Simulation summary

At the PBE level, the La2IrAgSb2 (11-20) surface (R3m) (9.5 Å film) shows a theoretical minimum direct band gap of 0.334 eV.
According to PBE+D3(BJ), a sheet of TiSnPtSe6 (Cm) (2 layers) has a theoretical minimum direct band gap of 0.515 eV.